First-principles data

the gas-phase dissociation SiF(NHMe) → SiF + NHMe was studied in r²SCAN-D4//ωB97X-D3(BJ) (remark: not checked against measurements), where its bond strength (BDE, 0 K) equals 4.21 eV.
the gas-phase dissociation RuOBr3 → RuOBr2 + Br was studied in B2GP-PLYP-D3(BJ)//ωB97X-D3(BJ) (remark: not checked against measurements; a ground state's spin is unsure), where its bond strength (BDE, 0 K) equals 2.01 eV.
Within B2GP-PLYP-D3(BJ)//ωB97X-D3(BJ), SnCl4(PH3) → SnCl3(PH3) + Cl (gas phase) (remark: not checked against measurements) is found to have a bond strength (BDE, 0 K) of 3.39 eV.
Within r²SCAN-D4//ωB97X-D3(BJ), the gas-phase dissociation BMe3(NH3) → BMe2(NH3) + CH3 (remark: not checked against measurements) is found to have a bond strength (BDE, 0 K) of 3.75 eV.
the gas-phase dissociation SnH2(tBu) → SnH2 + tBu was studied in r²SCAN-D4//ωB97X-D3(BJ) (remark: not checked against measurements), where its bond strength (BDE, 0 K) equals 1.25 eV.
the gas-phase dissociation BCl2(OiPr) → BCl(OiPr) + Cl was studied in ωB97M-V//ωB97X-D3(BJ) (remark: not checked against measurements), where its bond strength (BDE, 0 K) equals 5.24 eV.
Within r²SCAN-D4//ωB97X-D3(BJ), the gas-phase dissociation AlMe2(O2CH) → AlMe2 + O2CH (remark: not checked against measurements) is found to have a bond strength (BDE, 0 K) of 5.66 eV.
Within r²SCAN-D4//ωB97X-D3(BJ), the gas-phase dissociation Mo(EtCp)(CO) → Mo(CO) + EtCp (remark: not checked against measurements) is found to have a bond strength (BDE, 0 K) of 3.82 eV.
Within PBE0-D3(BJ)//ωB97X-D3(BJ), Mo(PF3)4(g) dissociating to Mo(PF3)3(g) and PF3(g) (remark: not checked against measurements) is found to have a bond strength (BDE, 0 K) of 1.58 eV.
AgCl(CO)(g) dissociating to AgCl(g) and CO(g) was studied in CCSD(T)//ωB97X-D3(BJ) (remark: not checked against measurements), where its bond strength (BDE, 0 K) equals 1.12 eV.
Within ωB97M-V//ωB97X-D3(BJ), the gas-phase dissociation Si(OMe)(OEt) → Si(OMe) + OEt (remark: not checked against measurements; a structure keeps a stray imaginary mode) is found to have a bond strength (BDE, 0 K) of 4.77 eV.
the gas-phase dissociation NiFCl → NiCl + F was studied in CCSD(T)//ωB97X-D3(BJ) (remark: not checked against measurements), where its bond strength (BDE, 0 K) equals 4.88 eV.
Within CCSD(T)//ωB97X-D3(BJ), the dissociation of gaseous HF into F and H atoms (remark: not checked against measurements) is found to have a bond strength (BDE, 0 K) of 5.80 eV.
the gas-phase dissociation SH(NMe2) → SH + NMe2 was studied in CCSD(T)//ωB97X-D3(BJ) (remark: not checked against measurements), where its bond strength (BDE, 0 K) equals 2.52 eV.
CFClBrI → CFClBr + I (gas phase) was studied in PBE0-D3(BJ)//ωB97X-D3(BJ) (remark: not checked against measurements), where its bond strength (BDE, 0 K) equals 1.78 eV.
the gas-phase dissociation InEt3 → InEt2 + C2H5 was studied in CCSD(T)//ωB97X-D3(BJ) (remark: not checked against measurements), where its bond strength (BDE, 0 K) equals 2.48 eV.
Within r²SCAN-D4//ωB97X-D3(BJ), the gas-phase dissociation V(O)Me3 → V(O)Me2 + CH3 (remark: not checked against measurements) is found to have a bond strength (BDE, 0 K) of 2.50 eV.
Within PBE0-D3(BJ)//ωB97X-D3(BJ), the gas-phase dissociation Ni(CO)3(py) → Ni(CO)3 + pyridine (py: pyridine) (remark: not checked against measurements) is found to have a bond strength (BDE, 0 K) of 0.72 eV.
the unimolecular gas-phase decomposition of Al(SiH3) to Al + SiH3 was studied in B2GP-PLYP-D3(BJ)//ωB97X-D3(BJ) (remark: not checked against measurements), where its bond strength (BDE, 0 K) equals 2.38 eV.
SnH2(NH2)2 → SnH(NH2)2 + H (gas phase) was studied in CCSD(T)//ωB97X-D3(BJ) (remark: not checked against measurements), where its bond strength (BDE, 0 K) equals 3.09 eV.
the gas-phase dissociation VOCl3 → VCl3 + O was studied in CCSD(T)//ωB97X-D3(BJ) (remark: not checked against measurements; some of this molecule's thresholds have a large triples correction), where its bond strength (BDE, 0 K) equals 6.02 eV.
Within PBE0-D3(BJ)//ωB97X-D3(BJ), ReCl3 → ReCl2 + Cl (gas phase) (remark: not checked against measurements) is found to have a bond strength (BDE, 0 K) of 3.33 eV.
the gas-phase dissociation SiH2(OH2) → SiH2 + H2O was studied in r²SCAN-D4//ωB97X-D3(BJ) (remark: not checked against measurements), where its bond strength (BDE, 0 K) equals 0.68 eV.
Within PBE0-D3(BJ)//ωB97X-D3(BJ), the gas-phase dissociation Y(iPr-fmd)2 → Y(iPr-fmd) + iPr-fmd (iPr-fmd: N,N'-diisopropylformamidinato) (remark: not checked against measurements) is found to have a bond strength (BDE, 0 K) of 4.77 eV.